First-principles data

formula	symmetry	system	theory	remark	result
SnGeSi	P-3m1	-	DFT-r2SCAN	without LO-TO splitting	highest zone-center phonon 422 cm-1
SnZr2S2Se4	P3m1, No. 156	-	r2SCAN+D3(BJ)	-	lowest optical phonon at the zone centre (negative if imaginary) 21.29 cm⁻¹
ZnSnAsSb	R3m	-	DFT-r2SCAN	-	lowest optical phonon at the zone centre (negative if imaginary) 43.29 cm⁻¹; mean lattice thermal conductivity at 300 K 10.40 W/(m K); lattice thermal conductivity across the c axis at 300 K 12.76 W/(m K); lattice thermal conductivity along the c axis at 300 K 5.684 W/(m K); mean lattice thermal conductivity at 300 K with a single isotope of each element 10.67 W/(m K)
CdPb5S2Se4	P1	on the lattice of CdHg5S2Se4	DFT-HSE06	-	calculated smallest direct gap 1.050 eV
CuAl7	Pmmm	on the lattice of AgAl7	HSE12s	-	calculated band gap 0.00 eV
Rb2CsBr3	P-3m1, No. 164	-	DFT (LDA)	-	elastic Debye temperature 137.6 K
LuRb2SbTe4	P2/m, No. 10	-	PET-MAD-S 1.6 (machine-learned potential)	without LO-TO splitting	highest zone-center phonon 142 cm-1
Bi2Sb2SSeTe4	Cm, No. 8	-	r2SCAN+D3(BJ)	-	volume 31.2 Å³/atom